At the r²SCAN+rVV10 level, La2Ni3Pt [R-3m] (on the lattice of Ca2PtNi3) shows a D(E) averaged from about 0.2 eV below to about 0.2 eV above EF of 0.542 states/eV per atom. At the MACE-MPA-0 (machine-learned potential) level, GeMnSm [P4/nmm] (remark: without LO-TO splitting) shows an ω_max(Γ) of 187 cm^-1. At the rVV10 level, C20H12I2N4O4 [Cc] shows a bulk modulus K of 11 GPa. According to r²SCAN, CNNbW [Pm] (-1.5% biaxial strain in the (001) plane, other dimensions held) (remark: doubtful) has an E_strain of 9.416 meV atom⁻¹. At the r²SCAN level, BaSiO3 [R-3m] (+1.5% biaxial strain in the (0001) plane) shows a mh* (harmonic average over directions) of 1.846 m₀ and an average in-plane normal stress (+ tensile, − compressive) of 5.115 GPa. At the r²SCAN level, Mg2Cd2S3Te [R3m] shows a C33 of 88.67 GPa, a C44 of 14.09 GPa, a ν (Hill average) of 0.354, a polycrystalline longitudinal elastic wave velocity vl of 4.419 km s⁻¹, an isotropic aggregate VS of 2.102 km s⁻¹ and a Debye temperature ΘD from the average sound velocity of 236.0 K. At the GGA-PBEsol level, BaTiSn2O6 [P4mm] shows a ΔHf of -2.3 eV/atom. According to PET-MAD-S 1.6 (machine-learned potential), CNb [F-43m] has a ΔHf of -0.1 eV/atom. In the lab, CNb (fcc, Fm-3m) shows a formation enthalpy of -140.6 kJ/mol, or -0.7286 eV/atom (298 K). At the GGA-PBEsol level, NbRu5CuAl5 [I-4m2] shows a ΔHf of -0.6 eV/atom. At the GGA-PBEsol level, C4Ta3W [Pm-3m] shows a ΔHf of -0.5 eV/atom. According to r²SCAN, AgHfS4Sc [Imma] (-3% uniaxial strain along [010], other dimensions held) has an E_strain of 7.271 meV atom⁻¹ and a uniaxial stress (tension positive) of -3.496 GPa. At the r²SCAN level, AgAlHfPd [P42/mmc] (remark: doubtful) shows an E − E(F-43m ordering) of 9.999 meV atom⁻¹.